First-principles data

HSE06-D3(BJ)//r2SCAN+rVV10 gives the reaction Ga* + 3 F* + 3 Zn(C2H5)2(g) → Ga vacancy + Ga(C2H5)3(g) + 3 ZnF(C2H5)(g) at a top Ga atom (originally bonded to 5 F) on GaF3 in the amorphous phase (1.39 nm² cell) (remark: r2SCAN+rVV10 missed its lab check on which materials etch; one site of one small amorphous model) an energy of the overall reaction per atom removed of 2.02 eV.

ωB97M-V//r2SCAN+rVV10 predicts that the reaction Hf* + 4 F* + Zn(C2H5)2(g) → Hf vacancy + HfF3(C2H5)(g) + ZnF(C2H5)(g) at a top Hf atom (originally bonded to 6 F; already out on the surface, 6.3 Å from its lattice site) on fluorinated monoclinic HfO2(-111), with 18.3 F per nm² (in a rebuilt form of the surface, 1.31 nm² cell) (remark: r2SCAN+rVV10 missed its lab check on which materials etch; the surface has many rebuilt forms, and lower ones may exist; the surface is metastable, as it has a lower form) has an energy of the overall reaction per atom removed of 3.63 eV.

r2SCAN+rVV10 gives the reaction Y* + 3 F* + Hacac(g) → YF2(acac)(g) + HF(g) at the added Y atom (originally bonded to 6 F) on YF3(010) with one added YF3 unit (1.66 nm² cell) (remark: this method missed its lab check on which materials etch) an energy of the overall reaction per atom removed of 2.67 eV.

rev-vdW-DF2//r2SCAN+rVV10 gives the reaction Zn* + 2 F* + 2 H2O(g) → Zn vacancy + Zn(OH)2(g) + 2 HF(g) at a top Zn atom (originally bonded to 5 F) on ZnF2 (110) (1.65 nm² cell) (remark: r2SCAN+rVV10 missed its lab check on which materials etch) an energy of the overall reaction per atom removed of 3.66 eV.

HSE06-D3(BJ)//r2SCAN+rVV10 predicts that the etch reaction ZrF4(s) + 3 CH3COOH(g) → ZrF(CH3COO)3(g) + 3 HF(g) of bulk ZrF4 (C2/c) (remark: only r2SCAN+rVV10 has a lab check's verdict) has an energy of the overall reaction per atom removed of 2.58 eV.

HSE06-D3(BJ)//r2SCAN+rVV10 gives the etch reaction MnCl2(s) + 2 H2(g) → MnH2(g) + 2 HCl(g) of MnCl2 bulk (R-3m) (remark: only r2SCAN+rVV10 has a lab check's verdict) an energy of the overall reaction per atom removed of 5.88 eV.

r2SCAN+rVV10 gives the reaction Hf* + 4 F* + TMEDA(g) → Hf vacancy + HfF4(TMEDA)(g) (TMEDA = tetramethylethylenediamine) at a top Hf atom (originally bonded to 6 F) on HfOF2 in the amorphous phase (1.39 nm² cell) (remark: not checked against measurements; one site of one small amorphous model) an energy of the overall reaction per atom removed of 0.79 eV.

RPBE//r2SCAN+rVV10 predicts that the etch reaction LiF(s) + 2 NMe3(g) → LiF(NMe3)2(g) of LiF bulk (Fm-3m) (remark: only r2SCAN+rVV10 has a lab check's verdict) has an energy of the overall reaction per atom removed of 1.14 eV.

HSE06-D3(BJ)//r2SCAN+rVV10 gives the reaction Y* + 3 F* + 3 SiI4(g) → Y vacancy + YI3(g) + 3 SiFI3(g) at a top Y atom (originally bonded to 3 O and 3 F) on fluorinated bixbyite Y2O3(111) with 3.1 F/nm² (1.94 nm² cell) (remark: r2SCAN+rVV10 missed its lab check on which materials etch) an energy of the overall reaction per atom removed of 7.39 eV.

r2SCAN+rVV10 predicts that the reaction Al* + 3 F* + 3 Htfac(g) → Al vacancy + Al(tfac)3(g) + 3 HF(g) (tfac = trifluoroacetylacetonate) at a top Al atom (originally bonded to 5 F) on surface site with coordination number 5 on α-AlF3(01-12) (1.92 nm² cell) (remark: this method missed its lab check on which materials etch) has an energy of the overall reaction per atom removed of 4.34 eV.

ωB97M-V//r2SCAN+rVV10 gives the reaction Sn* + 4 F* + Hdmae(g) → Sn vacancy + SnF3(dmae)(g) + HF(g) (dmae = 2-dimethylaminoethoxide) at a top Sn atom (originally bonded to 6 F) on SnF4 (001) (1.65 nm² cell) (remark: r2SCAN+rVV10 missed its lab check on which materials etch) an energy of the overall reaction per atom removed of 3.45 eV.

ωB97M-V//r2SCAN+rVV10 gives the reaction Zn* + 2 Cl* + H2O(g) → Zn vacancy + ZnCl(OH)(g) + HCl(g) at a top Zn atom (originally bonded to 4 Cl) on δ-ZnCl2 cut to expose its (100) plane (1.82 nm² cell) (remark: r2SCAN+rVV10 missed its lab check on which materials etch) an energy of the overall reaction per atom removed of 3.51 eV.